{"formula": "pristine TiN (100) facet", "case": "surface Ti atom (bonded to 5 N, and to S of the adsorbate; 0.1 Å below the adsorbate-free surface's top heavy atom) beside intact adsorbed thiophene, areal coverage of 0.86 per square nanometer", "xc": "RPBE ΔSCF on r2SCAN+rVV10 geometries", "remark": "its lab check passed, but had no case like this", "Ti 2p3/2 binding energy shift relative to the substrate peak [eV]": 0.08}